Bi2Pb3Na3 (I4_122), NSP calculation | r2SCAN | volume: 29.3 Å³/atom
YLu2H4 (R-3m) | r2SCAN | volume: 13.9 Å³/atom